Within LDA+U, NaCoF$_{4}$ (Cmmm, orthorhombic) is found to have a maximum local spin moment of 3.212 μB.
BaSr$_{2}$MnO$_{5}$ (I4/mcm, tetragonal) was studied in PBE+U, where its maximum local spin moment equals 2.880 μB.
Within PBE, CrFeO$_{3}$ (R$\bar{3}$, rhombohedral) (uniaxial strain ∥ [0001]: -1.2%) is found to have a maximum local spin moment of 3.764 μB, a strain energy of 0.916 meV atom⁻¹ and a uniaxial normal stress (compression negative) of -2.193 GPa.
Within PBEsol, dinickel germanide (P6$_{3}$/mmc, hexagonal) (in the unit cell of Ni$_{2}$Si) is found to have a maximum local spin moment of 0.000 μB.
Within PBEsol, Mn$_{2}$Fe$_{2}$N (Cmmm, orthorhombic) is found to have a maximum local spin moment of 1.875 μB.
Within PBE, MgCo$_{16}$Al$_{12}$ (I$\bar{4}$3m, cubic) is found to have a maximum local spin moment of 1.410 μB.
NaV$_{2}$Cr$_{3}$O$_{8}$ (Cm, monoclinic) was studied in PBE+U, where its maximum local spin moment equals 2.940 μB.
Within PBEsol, Li$_{7}$Mn$_{4}$RhO$_{12}$ (C2, monoclinic) is found to have a maximum local spin moment of 3.084 μB.
Within r2SCAN, SnCrO$_{2}$F$_{2}$ (C2/c, monoclinic) is found to have a maximum local spin moment of 2.830 μB.
praseodymium aluminate (R$\bar{3}$c, rhombohedral) was studied in r2SCAN+rVV10, where its maximum local spin moment equals 1.843 μB.
CdMn$_{3}$Te$_{4}$ (P$\bar{3}$m1, trigonal) was studied in optB86b-vdW, where its maximum local spin moment equals 4.009 μB.
Within PBEsol+U, MgNiO$_{2}$ (P$\bar{3}$m1, trigonal) is found to have a maximum local spin moment of 1.738 μB.